{"formula": "cubic perovskite SrCrO3", "sg": "Pm-3m", "xc": "r2SCAN+U", "maximum atomic magnetic moment μ_max [μB]": 1.72, "magnetisation μ_0M [T]": 0.00, "magnitude of the spin polarization at the Fermi level [%]": 0.00, "energy gain of the FM state over the most stable alternative spin configuration [meV per magnetic atom]": -44, "lab value": "SrCrO3 (tetragonal perovskite, P4/mmm): ordered moment = 0.8 μB (for Cr, minority tetragonal phase)"}
{"formula": "SrCa2N2", "sg": "Ibca", "case": "(110) slab", "xc": "r2SCAN+U", "E_surf [J/m2]": 0.88}
{"formula": "ZrTe2O8", "sg": "C2/m", "xc": "r²SCAN", "magnetic moment [μB/atom]": 0.00}
{"formula": "PbLaBiO6", "sg": "P312", "xc": "r²SCAN", "shear modulus G [GPa]": 45, "Young's modulus (Y) [GPa]": 119}